formula	functional	remark	high-frequency dielectric constant	static dielectric constant κ
amorphous 47.8HfO2·43.5ZrO2·8.7Y2O3	r2SCAN+rVV10	a learned potential made the glass	4.48	22.1
a-Ge13Si20Sb25Se42	r2SCAN+rVV10	a learned potential made the glass	9.65	12.8
a-Ge39S61	r2SCAN+rVV10	a learned potential made the glass	5.85	9.68
amorphous Al49Si32Hf19 oxynitride with 20% N	r2SCAN+rVV10	a learned potential made the glass	3.34	10.5
amorphous 81.6HfO2·11.7La2O3·6.7TiO2	r2SCAN+rVV10	a learned potential made the glass	4.34	21.0
amorphous 88.3ZnO·11.7Al2O3	r2SCAN+rVV10	a learned potential made the glass	3.70	11.0
amorphous As31Se69	r2SCAN+rVV10	a learned potential made the glass	8.29	11.7
amorphous 80.5In2O3-16.5SnO2-3.1ZnO (mol%)	r2SCAN+rVV10	a learned potential made the glass	4.55	16.6